DFT results

Compound; Symmetry; System; measured; Method; Remark; Result
ThCu2Si2; I4/mmm; neutral Cu vacancy, 25-atom cell, from the pure elements; -; r2SCAN+D3(BJ); -; ΔE_f 1.05 eV
hexagonal NbTa2N3; P-6; bismuth-for-tantalum substitution (3-fold site), 8.33% Bi; -; PBE; -; average DOS within approximately ±0.4 eV of the Fermi level 0.148 states/eV per atom
Mg2Zn2S3Te; Amm2; -; -; PBE; -; "lattice parameter a 4.051 Å; unit cell dimension b 8.191 Å; unit cell dimension c 11.55 Å"
monoclinic Lu2AlScLa4O12; Cm; -; -; SevenNet-l3i5+D3(BJ) (machine-learned potential); -; atomic volume 14.1 Å³ per atom
tetragonal MoWSi4; P4/mmm; -; -; PBE; doubtful: it includes the strain energy of another functional's geometry; heat of formation -0.42 eV/atom
L12 AuPd3; Pm-3m; (111) surface, 6.8 Å film; -; PBEsol; -; workfunction 5.49 eV
tetragonal Si2GeC; P-4m2; -; -; PET-OMat-S (machine-learned potential); -; bulk modulus 113 GPa
Fe2AsI; P-6m2; (11-20) surface, 3.7 Å film; -; PBEsol; -; workfunction 4.25 eV
rutile vanadium dioxide; -; (0 0 1) face, 7.1 Å film; -; LDA; -; "average DOS within approximately ±0.2 eV of the Fermi level 0.619 states/eV per atom; electron spin polarization in an energy window around E_F 46.22 %; largest local magnetic moment (spin contribution) 0.748 μ_B"
cubic Ga3Al5Au4; P-43m; -; -; r2SCAN; -; bulk modulus 113 GPa
strontiofluorite (strontium fluoride); -; (1 1 1) face, 10.1 Å film; surface energy 0.42 J/m² (single crystal, (111) face, cleavage); PW91; doubtful: it includes the strain energy of another functional's geometry; E_surf 0.35 J m⁻²
Ni (nickel); -; (1 1 0) face, 7.3 Å film; Ni (Fm-3m): mean surface energy 1.86 J/m² (in ultra high vacuum or helium); MEAM (force field); -; E_surf 2.03 J m⁻²